## amorphous InGaZnO_x (In/Ga/Zn molar ratio 3/1/1), O atom (neighbours Zn at 1.89 Å (which has 4 O), In at 2.09 Å (5 O), In at 2.12 Å (5 O); 2.6 Å from the defect) at interstitial H (charge -1; as H on metal; nearest metals In at 1.9 Å, In at 2.0 Å, Zn at 2.7 Å, Ga at 2.9 Å and In at 3.4 Å)
r²SCAN ΔSCF results
remark: not checked against measurements; a learned potential made the glass; usually not the lowest form at this charge; without the cell's charged background, about 0.2 eV higher per unit of positive charge
O 1s XPS binding energy shift vs. the mean over O atoms in the defect-free film: -1.15 eV

## SiO$_{2}$/Si(110), O atom (bonded to 2 Si at 1.61 to 1.63 Å with an angle of 150°; 2.5 Å from the defect's centre; 0.2 Å into the amorphous SiO2 from the interface) at interstitial H (charge +1; 1.3 Å into the Si from the interface) in a stack
HSE06 ΔSCF results
remark: atoms' shifts narrowly missed their lab check; one small model of the interface
O 1s XPS peak shift toward higher binding energy from the average position inside the amorphous SiO$_{2}$ before the defect is introduced: -0.07 eV